DFT results

monoclinic AlGaSn$_{2}$Te$_{2}$ [P2/m, No. 10]
functional: DFT (LDA)
remark: doubtful: it includes the strain energy of another functional's geometry
alloy formation enthalpy from the R$\bar{3}$m parent compounds GaSnTe and AlSnTe: -2.478 meV/atom